With TASK on r2SCAN geometries, we obtain for I-doped In$_2$O$_3$ (Ia-3, 4.8×10²⁰ cm⁻³, 1.04% of O sites substituted) (periodic array of neutral dopants, at the undoped r2SCAN lattice, no spin-orbit coupling) (remark: the same calculation in HSE06 missed its lab check) an optical bandgap increase with E$_F$ raised rigidly in the undoped host bands to give the same electron count of 0.768 eV, an electron optical mass (pristine host, rigid-band model, same carrier concentration) of 0.345 m_e and a bare plasma energy for the same number of electrons in the rigid bands of the undoped host of 1.38 eV.
With TASK on r2SCAN geometries, we obtain for GaSb (F-43m) with S on 6.25% of the Sb sites (1.1×10²¹ cm⁻³) (periodic array of neutral dopants, at the undoped r2SCAN+rVV10 lattice, no spin-orbit coupling) (remark: the same calculation in HSE06 missed its lab check; the sampled k-points may miss some valleys) a blue shift of the absorption edge of the undoped host at the same electron concentration in jellium of 0.744 eV, an electron optical effective mass (undoped host, same electron concentration, jellium background) of 0.202 m_e and an unscreened ħω_p (undoped host, same electron count, jellium background) of 2.74 eV.
Calculations on bulk GaSb (F-43m) in which 3.12% of the gallium sites are occupied by tin (impurity density 5.5×10²⁰ cm⁻³) (periodic array of neutral dopants, at the undoped r2SCAN+rVV10 lattice, no spin-orbit coupling) with DFT (r2SCAN) (remark: the same calculation in HSE06 missed its lab check) yield an optical bandgap increase with E$_F$ raised rigidly in the undoped host bands to give the same electron count of 0.592 eV, an electron optical mass (pristine host, rigid-band model, same carrier concentration) of 0.171 m_e and a bare plasma energy for the same number of electrons in the rigid bands of the undoped host of 2.11 eV.
With TASK on r2SCAN geometries, we obtain for MgZnO$_2$:Hf (Pmc2₁, No. 26) with Hf substituting for 3.12% of the Mg (6.6×10²⁰ cm⁻³) (ordered alloy, periodic array of neutral dopants, at the undoped r2SCAN lattice, no spin-orbit coupling) (remark: the same calculation in HSE06 missed its lab check) an optical bandgap increase with E$_F$ raised rigidly in the undoped host bands to give the same electron count of 1.032 eV, an electron optical mass (pristine host, rigid-band model, same carrier concentration) of 0.515 m_e and a bare plasma energy for the same number of electrons in the rigid bands of the undoped host of 1.88 eV.
Calculations on InGaZnO$_4$:As (R3m, 11.1% substitution on the Zn site, [As] = 1.4×10²¹ cm⁻³) (crystal with Ga and Zn in separate layers, periodic array of neutral dopants, at the undoped r2SCAN lattice, site symmetry 1, no spin-orbit coupling) with TASK on r2SCAN geometries (remark: the same calculation in HSE06 missed its lab check; another form is close in energy, and other methods may prefer it) yield an optical bandgap increase with E$_F$ raised rigidly in the undoped host bands to give the same electron count of 1.265 eV, an electron optical mass (pristine host, rigid-band model, same carrier concentration) of 0.476 m_e and a bare plasma energy for the same number of electrons in the rigid bands of the undoped host of 1.99 eV.
Calculations on 1.56 at.% Mg-substituted Ge (Fd-3m, impurity density 6.8×10²⁰ cm⁻³) (periodic array of neutral dopants, at the undoped r2SCAN lattice, no spin-orbit coupling, conduction band edge taken at L) with LAK on r2SCAN geometries (remark: the same calculation in HSE06 missed its lab check; the band is ill-defined at some k-points; the Fermi level is uncertain) yield an optical band gap widening of 0.625 eV.
Calculations on bulk ZnTe (F-43m) in which 3.12% of the zinc sites are occupied by copper (impurity density 5.6×10²⁰ cm⁻³) (periodic array of neutral dopants, at the undoped r2SCAN+rVV10 lattice, no spin-orbit coupling) with TASK on r2SCAN geometries (remark: the same calculation in HSE06 missed its lab check) yield an absorption-edge blueshift of the pristine host in the rigid-band approximation (RBA) at equivalent hole doping of 0.281 eV, an optical mass m$_{opt}$ of the pristine host in the rigid-band approximation (RBA) at equivalent hole doping of 0.518 m_e and a rigid-band unscreened plasma energy of the pristine host at equal hole density of 1.22 eV.